PBEsol run on β-Si3N4(10-10) with surface densities of 4.5 nm⁻² for NH2 and 4.5 nm⁻² for NH, band of the scissor of NH2 bonded to Si (4 modes per cell) at the reacting site before the step N-H* + Hf(NMe2)4 → N-Hf(NMe2)3* + HNMe2, 1.3 nm² supercell (remark: not checked against measurements; rough, from few k-points) finished: integrated IR absorption intensity per cell, summed over both in-plane polarisations = 27 km/mol
rev-vdW-DF2 run on (101)-oriented alpha-cristobalite SiO2 with 4.9 Q3 Si-OH surface sites per nm², band of the O-H stretch of OH bonded to Si (2 modes per cell) at the reacting site after the step O-MoOCl3* + H → O-MoOCl2* + HCl (earlier: MoOCl4 binds at O-H and loses Cl as HCl), 1.6 nm² supercell (remark: not checked against measurements; the product may have lower forms) finished: infrared intensity per cell for polarization perpendicular to the surface = 23 km/mol